DFT results

formula & symmetry & functional & inverse range of the screening [Å⁻¹] \\
\hline
HfZrO4 & P21 & a fit to the RPA's screening (on r2SCAN's bands) & 1.50 \\